DFT results

Measurements on SZn (phase not stated) find an electron affinity of 3.9 eV (300 K). At the HSE06@PBE level, 2H-SZn(10-10) surface (film thickness 6.6 Å) shows an electron affinity of 3.20 eV.